formula  symmetry  system  theory  density-of-states mass of the electrons in HSE06 [mₑ]
MgGeAs2  I-42d  carriers: electrons  HSE06 with spin-orbit coupling where it matters, at 300 K  0.11